Simulation summary

RbInO2 [I-42d] | r2SCAN | volume: 19.3 Å^3/atom